First-principles data

[PW6B95-D3(BJ)//ωB97X-D3(BJ) (ωB97X-V for some structures)] gas-phase ligand exchange Ru(Me-amd)2(CO)2 + SiH2I2 → Ru(Me-amd)I(CO)2 + SiH2IN(C(CH3)(NCH3))(CH3), Me-amd: N,N'-dimethylacetamidinate (remark: not checked against measurements): reaction enthalpy at 298 K = -15.5 kJ/mol
[PBEsol on r²SCAN+rVV10 geometries] free-standing wurtzite (P6_3mc) AlN(0001) slab with 6 cation layers, 2×2 cell, with 2 × (OH⁻ added on the positive face and H⁺ added on the negative face) per 33 Å² cell (remark: not checked against measurements; unsure, as the film's gap is nearly or fully closed in r2SCAN+rVV10; includes the effect of the field from its faces' net charge; the bare film is only metastable): energy change from the bare film (per pair of charges put on the faces, taking up H2O, negative if favorable) = -5.664 eV
[HISS] Si vacancy near the interface of nitrided SiO2 on Si0.75Ge0.25(110) strained to Si, 8.5 Å into the Si0.75Ge0.25 from interface 1, at a site bonded to 3 Ge + 1 Si, Fermi level at the VBM of Si0.75Ge0.25, against Si (remark: one site in one model; not checked against measurements): formation energy (charge +2) = 3.96 eV, formation energy (charge +1) = 3.85 eV, formation energy (charge 0) = 4.00 eV, formation energy (charge -1) = 4.71 eV, formation energy (charge -2) = 5.85 eV, formation energy (charge -3) = 7.22 eV
[RPBE on r²SCAN geometries] Nb_Ru in a-Ru72B28, mean over sites (remark: the same calculation in r2SCAN missed its lab check; a learned potential made the glass; some hops differ from the host atom's; only 2 sites gave a value; sites were chosen for an easy hop of the host's atom): activation energy of the vacancy hop relative to Ru's own (barrier difference less binding) = -0.57 eV